Q: What does r2SCAN ΔSCF on r2SCAN+rVV10 geometries give for a Ru atom (bonded to 10 C) of intact adsorbed Ru(EtCp)2 on bare Ru(0001) surface (coverage 0.99 × 10¹⁴ cm⁻²) (remark: not checked against measurements; at best metastable, as a reacted form is lower; a charge-transfer final state, so the main line may lie higher; less sure for a transition metal in a compound)?
A: The core-level Ru 3d5/2 binding-energy shift (relative to Ru bonded to 10 C in gaseous Ru(EtCp)2, after adding the adsorbate-free surface's work function) is -0.01 eV and the final-state (screening) part of the Ru 3d5/2 shift (relative to Ru bonded to 10 C in gaseous Ru(EtCp)2, after adding the adsorbate-free surface's work function) is -2.17 eV.

Q: What does ωB97M-V//ωB97X-D3(BJ) give for gaseous RhCp(CO)(py) (name: carbonyl(cyclopentadienyl)(pyridine)rhodium) (remark: not checked against measurements)?
A: The vertical ionization energy is 6.19 eV, the adiabatic ionization energy is 5.93 eV, the vertical electron affinity is 0.06 eV, the adiabatic electron affinity is 0.39 eV and the anion vertical detachment energy is 0.50 eV.